Task: estimate the LAK ΔSCF on r2SCAN geometries result for a Ga atom (neighbours O at 1.82, 1.85, 1.88 and 1.96 Å; nearest metal In at 2.94 Å; 2.52 Å from the defect) at interstitial H (charge +1; as a hydroxyl; nearest metals Zn at 2.4 Å, Ga at 2.5 Å, Ga at 2.6 Å, In at 2.8 Å and In at 3.0 Å) in amorphous InGaZnO4 of low density (4.75 g/cm³) (remark: not checked against measurements; a learned potential made the glass; includes a lasting rearrangement of the glass; without the cell's charged background, about 0.2 eV higher per unit of positive charge).
Answer: Ga 2p binding energy relative to the average for gallium in the defect-free film 1.01 eV